First-principles data

Oxygen at the chlorine position (OCl) (site 1 of 3) in monoclinic CsCaMnCl₆ in C2, no. 5 (sublattice concentration 1/18) was studied in LDA+U, where its net magnetic moment of the simulation cell (spin only) equals 11 μ_B and its highest spin moment of any atom equals 3.943 μ_B.
Within DFT-r2SCAN, a (101̄0)-oriented Ti₂AlN MAX phase surface (10.3 Å slab) is found to have an average nearest-neighbor distance of 2.222 Å, an extent of the slab's atomic coordinates along the surface normal of 9.239 Å and a shortest nearest-neighbor distance of 2.007 Å.
tetragonal Sr₂ScAu₄Ga₃ in P4̄m2, no. 115 was studied in DFT-HSE06, where its DOS within ~0.4 eV of EF equals 0.457 states/eV per atom.
trigonal Nb₄W₃Mo₂ in P3̄m1, no. 164 was studied in DFT-r2SCAN, where its a equals 4.540 Å, its c-axis lattice parameter equals 8.401 Å, its ρ equals 12.35 g cm⁻³, its average nearest-neighbor distance equals 2.741 Å and its shortest nearest-neighbor distance equals 2.702 Å.